YAgOSe [R-3m], (11-20)-oriented surface, 7.9 Å thick; LDA; ionization potential: 5.26 eV
Mg5Zn4 [I4/mmm], (100) surface, 13.1 Å film; HSE06; theoretical band gap E_g: 0.00 eV
ZrTa5Nb4 intermetallic [P4/mmm]; HSE06 (remark: doubtful: it includes the strain energy of another functional's geometry); formation energy from the elements: 0.04 eV per atom
gold tin antimonide (AuSn4Sb2) [C2/m], (100)-oriented surface, 5.9 Å thick; r²SCAN; E_vac − E_F: 4.39 eV
CoPt3 intermetallic [Pm-3m], Sn substitutional on Pt, 1 out of 24; BEEF-vdW (remark: doubtful: it includes the strain energy of another functional's geometry); substitutional energy: -0.61 eV
potassium scandium indium bromide (KScIn2Br6) [R3], Cd substitutional on In (site 2 of 2), 1 out of 6; PBEsol+SOC (remark: doubtful: the moment doesn't fit the electron count, so bands are partly filled on this k-mesh); net spin magnetisation per cell: 0.780 μB; highest spin magnetic moment among all atomic sites: 0.223 μB; maximum absolute site-resolved orbital moment m_orb: 0.003 μB
hafnium titanium niobium nitride (HfTi4NbN6) [P3m1], neutral Hf on the Ti site (site 1 of 4), supercell of 48 atoms; r²SCAN; average nearest-neighbor outward relaxation at the defect site: 0.039 Å; maximum change in position of a host atom: 0.057 Å
cobalt aluminum silicide (CoAlSi) [F-43m], neutral Al on the Si site, supercell of 24 atoms; vdW-DF3-opt1; near-Fermi-level density of states (DOS, window half-width ≈ 0.4 eV): 0.630 states/eV per atom
magnesium oxide (MgO) [P63mc], (11-20)-oriented surface, 8.1 Å thick; vdW-DF; E_vac − E_CBM: 2.35 eV [observed: MgO (Fm-3m): electron affinity = 1 eV]
Ga2Al3PAs4 [R3m], (11-20)-oriented surface, 8.0 Å thick; r²SCAN; ionization potential: 5.55 eV
Ta5Si3 [Fmmm], Fe substituting for Si (10-fold site), 1 in 12; r²SCAN; lattice constant a: 9.239 Å; b: 9.234 Å; c-axis length: 11.88 Å; mean distance between the dopant and its 10 nearest neighbours: 2.760 Å; relative change in volume per atom: 0.292 %
bismuth iron oxide (BiFeO3) [R-3c]; GGA-PBEsol; theoretical band gap E_g: 0.00 eV
BaPtAs2O8 [C2/m], Sn substitutional on As, 1 out of 6; GGA-PBEsol; theoretical maximum bandgap in the neighbourhood of the Fermi energy: 1.592 eV; theoretical gap between the highest occupied and lowest unoccupied levels: 0.000 eV
AlB2-type CrB2, (10-11)-oriented surface, 9.6 Å thick; TM; net magnetization: 0.00 Bohr magnetons per atom
Ca2AuGa intermetallic [P4/mmm], (110)-oriented surface, 5.0 Å thick; HSE06 (remark: doubtful: it includes the strain energy of another functional's geometry); γ_surf: 0.61 J m-2
cesium lithium cadmium fluoride (Cs2LiCdF6) [Fm-3m]; r²SCAN; theoretical band gap E_g: 0.00 eV
Ag3Cl4F2 [Imm2]; r²SCAN+D4 (remark: doubtful: it includes the strain energy of another functional's geometry); formation energy from the elements: -0.73 eV per atom
hexagonal Laves phase MgIr2, (10-10)-oriented surface, 13.4 Å thick; r²SCAN+SOC; E_vac − E_F: 4.21 eV
potassium sodium phosphide (KNa2P) [Pmmn], (100)-oriented surface, 9.8 Å thick; HSE06; theoretical band gap E_g: 0.70 eV
TaMoS2Se2 [P3m1]; vdW-DF-cx; near-Fermi-level density of states (DOS, window half-width ≈ 0.4 eV): 0.358 states/eV per atom
hafnium ruthenium germanide (Hf2RuGe2) [P4/mbm], (100)-oriented surface, 12.8 Å thick; MS-PBEl (remark: doubtful: it includes the strain energy of another functional's geometry); γ_surf: 2.04 J m-2
AlSnO3 [P-31m], Zn substituting for Al, 1 in 6; GGA-PBEsol; substitutional energy: 6.28 eV
RuRh4Al5 [P4/mmm]; optPBE-vdW (remark: doubtful: it includes the strain energy of another functional's geometry); formation energy from the elements: -1.00 eV per atom
Sr2Sc4SO7 [C2/m]; GGA-PBEsol; average electron effective mass: 0.80 m0